DFT-r2SCAN predicts that TiYC2 (P6_3/mmc, no. 194) has a colour CIELAB (L*) of 62, a colour CIELAB (a*) of 4, a colour CIELAB (b*) of 5 and a colour CIELAB (C*) of 7.
DFT-r2SCAN gives PtPd2Rh2 (Cmcm, no. 63) a colour CIELAB (L*) of 91, a colour CIELAB (a*) of 0.00, a colour CIELAB (b*) of 3 and a colour CIELAB (C*) of 3.
DFT-r2SCAN gives ZnSr (Pm-3m, no. 221) a colour CIELAB (L*) of 83, a colour CIELAB (a*) of 0.00, a colour CIELAB (b*) of -1 and a colour CIELAB (C*) of 1.
DFT-r2SCAN gives Pt3Er (Pm-3m, no. 221) a colour CIELAB (L*) of 79, a colour CIELAB (a*) of -4, a colour CIELAB (b*) of -9 and a colour CIELAB (C*) of 10.
DFT-r2SCAN predicts that Sc2Sb (I4/mmm, no. 139) has a colour CIELAB (L*) of 65, a colour CIELAB (a*) of 2, a colour CIELAB (b*) of -8 and a colour CIELAB (C*) of 8.
DFT-r2SCAN gives CoRb4H6 (Im-3m, no. 229) a colour CIELAB (L*) of 16, a colour CIELAB (a*) of 13, a colour CIELAB (b*) of -12 and a colour CIELAB (C*) of 18.
DFT-r2SCAN gives Zn5Au4Ir (P4/mmm, no. 123) a colour CIELAB (L*) of 85, a colour CIELAB (a*) of 6, a colour CIELAB (b*) of 4 and a colour CIELAB (C*) of 7.
r2SCAN+rVV10 predicts that TiBaTe3 (C222_1, no. 20) has a colour CIELAB (L*) of 65, a colour CIELAB (a*) of -1, a colour CIELAB (b*) of 0.00 and a colour CIELAB (C*) of 1.
DFT-r2SCAN gives Zn2CuRh3Mg3 (P-62m, no. 189) a colour CIELAB (L*) of 77, a colour CIELAB (a*) of 1, a colour CIELAB (b*) of 5 and a colour CIELAB (C*) of 5.
DFT-r2SCAN predicts that PrRu2Ge2 (I4/mmm) has a colour CIELAB (L*) of 73, a colour CIELAB (a*) of 2, a colour CIELAB (b*) of 7 and a colour CIELAB (C*) of 7.
DFT-r2SCAN predicts that IrScSb (Pnma, no. 62) has a colour CIELAB (L*) of 71, a colour CIELAB (a*) of -1, a colour CIELAB (b*) of -1 and a colour CIELAB (C*) of 2.
DFT-r2SCAN gives Pt2RhNb (P4/mmm, no. 123) a colour CIELAB (L*) of 82, a colour CIELAB (a*) of 2, a colour CIELAB (b*) of -1 and a colour CIELAB (C*) of 2.
DFT-r2SCAN predicts that Er2Ni3B6 (Cmmm) has a colour CIELAB (L*) of 78, a colour CIELAB (a*) of 4, a colour CIELAB (b*) of 5 and a colour CIELAB (C*) of 6.
DFT-r2SCAN predicts that RuSc6P2 (P-62m, no. 189) has a colour CIELAB (L*) of 68, a colour CIELAB (a*) of 7, a colour CIELAB (b*) of -3 and a colour CIELAB (C*) of 8.
DFT-r2SCAN predicts that ZnAu2Cu6 (C2/m, no. 12) has a colour CIELAB (L*) of 85, a colour CIELAB (a*) of 4, a colour CIELAB (b*) of 6 and a colour CIELAB (C*) of 8.
DFT-r2SCAN gives Pd6La2Si (Immm, no. 71) a colour CIELAB (L*) of 74, a colour CIELAB (a*) of 2, a colour CIELAB (b*) of 4 and a colour CIELAB (C*) of 4.
DFT-r2SCAN gives RuPaPH (P4/nmm, no. 129) a colour CIELAB (L*) of 74, a colour CIELAB (a*) of 1, a colour CIELAB (b*) of -4 and a colour CIELAB (C*) of 4.
DFT-r2SCAN gives Ga2Pd4Li3 (P-3m1, no. 164) a colour CIELAB (L*) of 85, a colour CIELAB (a*) of 0.00, a colour CIELAB (b*) of 13 and a colour CIELAB (C*) of 13.
DFT-r2SCAN gives AlGaCu6Sr2 (R-3m, no. 166) a colour CIELAB (L*) of 86, a colour CIELAB (a*) of -1, a colour CIELAB (b*) of 13 and a colour CIELAB (C*) of 13.
DFT-r2SCAN gives ScYCTe (P6_3mc, no. 186) a colour CIELAB (L*) of 68, a colour CIELAB (a*) of -3, a colour CIELAB (b*) of 11 and a colour CIELAB (C*) of 12.
DFT-r2SCAN predicts that TaHf4N4 (I4/m, no. 87) has a colour CIELAB (L*) of 82, a colour CIELAB (a*) of -2, a colour CIELAB (b*) of 5 and a colour CIELAB (C*) of 5.
DFT-r2SCAN gives Nb2HfC3 (Immm, no. 71) a colour CIELAB (L*) of 64, a colour CIELAB (a*) of 7, a colour CIELAB (b*) of 2 and a colour CIELAB (C*) of 8.
DFT-r2SCAN gives orthorhombic perovskite NbSrO3 a colour CIELAB (L*) of 62, a colour CIELAB (a*) of 48, a colour CIELAB (b*) of 73 and a colour CIELAB (C*) of 88.
DFT-r2SCAN predicts that Zn7Co (Fm-3m, no. 225) has a colour CIELAB (L*) of 86, a colour CIELAB (a*) of -2, a colour CIELAB (b*) of 3 and a colour CIELAB (C*) of 4.
DFT-r2SCAN gives In7Pd4Y3 (C2/m, no. 12) a colour CIELAB (L*) of 82, a colour CIELAB (a*) of 0.00, a colour CIELAB (b*) of 12 and a colour CIELAB (C*) of 12.
DFT-r2SCAN gives WVTa2 (Fm-3m, no. 225) a colour CIELAB (L*) of 75, a colour CIELAB (a*) of 1, a colour CIELAB (b*) of 0.00 and a colour CIELAB (C*) of 1.
DFT-r2SCAN gives Ru3Er2Ge5 (Ibam, no. 72) a colour CIELAB (L*) of 73, a colour CIELAB (a*) of -2, a colour CIELAB (b*) of 0.00 and a colour CIELAB (C*) of 2.
DFT-r2SCAN predicts that Ca2PtZn4Ge3 (P-4m2) has a colour CIELAB (L*) of 75, a colour CIELAB (a*) of 1, a colour CIELAB (b*) of -3 and a colour CIELAB (C*) of 3.
DFT-r2SCAN predicts that Ga6Zn6Ca (Immm, no. 71) has a colour CIELAB (L*) of 91, a colour CIELAB (a*) of 1, a colour CIELAB (b*) of -1 and a colour CIELAB (C*) of 1.
DFT-r2SCAN predicts that Ga2Au4MgLa (R-3m, no. 166) has a colour CIELAB (L*) of 83, a colour CIELAB (a*) of 2, a colour CIELAB (b*) of 5 and a colour CIELAB (C*) of 6.
DFT-r2SCAN predicts that Al3RuGd2 (P6_3/mmc, no. 194) has a colour CIELAB (L*) of 79, a colour CIELAB (a*) of -2, a colour CIELAB (b*) of 4 and a colour CIELAB (C*) of 5.
DFT-r2SCAN gives Ni2MgP2 (I4/mmm, no. 139) a colour CIELAB (L*) of 69, a colour CIELAB (a*) of 1, a colour CIELAB (b*) of -3 and a colour CIELAB (C*) of 4.